Task: estimate the DFT (PBEsol) result for ordered Ge0.3125Si0.6875 [Pm] ((001) in-plane biaxial strain of +1%).
Answer: directionally averaged hole effective mass (harmonic mean) 0.180 m_0, strain energy 2.629 meV/atom and ⟨σ_∥⟩ (tension positive) 1.980 GPa

Q: What does PBE+D3(BJ) give for Sn2GeSe6 [P-31m] (at a pressure of 3 GPa)?
A: The mean atomic volume is 22.7 A^3/atom.

Q: What does HSE06@PBE give for Cd2InAl3O8 [Cm]?
A: The calculated band gap is 2.72 eV.

Task: estimate the DFT (PBEsol) result for LiSrGaP2 [I-4m2] ([110] axis strained uniaxially by -1%).
Answer: strain energy 0.526 meV/atom and uniaxial stress (tension positive) -0.837 GPa

Task: estimate the MACE-MPA-0 (machine-learned potential) result for RuCo6Ni [Pm] (-0.75% uniaxial strain along [001]).
Answer: mean atomic volume 11.4 A^3/atom

Task: estimate the PET-OMat-S (machine-learned potential) result for NbTi5C2N2 [C2] ((001) in-plane biaxial strain of +1%).
Answer: mean atomic volume 12.0 A^3/atom

Q: What does DFT (PBE) give for TiTaSi2 [P-6m2]?
A: The E_f is -0.38 eV per atom.

Q: What does MACE-MPA-0 (machine-learned potential) give for AuMn2TiO4 [Pmmm]?
A: The lowest zone-center optical phonon frequency (negative if imaginary) is -137.1 cm^-1.

Q: What does GFN1-xTB (tight binding) give for ordered Sn0.5Ge0.25Si0.25 [R3m] (at a pressure of 1.5 GPa)?
A: The lowest zone-center optical phonon frequency (negative if imaginary) is 31.84 cm^-1.

Q: What does DFT (PBEsol) give for ordered TiSi0.75Ge0.25 [P2/m]?
A: The E_f is -0.59 eV per atom.

Task: estimate the SCAN result for CuAu-ordered GaAs0.5Sb0.5.
Answer: mean atomic volume 25.5 A^3/atom

Q: What does DFT (PBE) give for CuAlTe2 [I-42d]?
A: The lowest zone-center optical phonon frequency (negative if imaginary) is 57.35 cm^-1.